First-principles data

amorphous Zr–La–Hf–Ti–O (18.4 at.% Zr, 8 at.% La, 4.2 at.% Hf, 4.2 at.% Ti and 65.3 at.% O) was studied in r2SCAN+rVV10 (remark: a learned potential made the glass), where its harmonic heat capacity (100 K) equals 0.169 J/(g K), its harmonic heat capacity (150 K) equals 0.256 J/(g K), its harmonic heat capacity (200 K) equals 0.322 J/(g K), its harmonic heat capacity (250 K) equals 0.370 J/(g K), its harmonic heat capacity (300 K) equals 0.405 J/(g K) and its harmonic heat capacity (400 K) equals 0.448 J/(g K).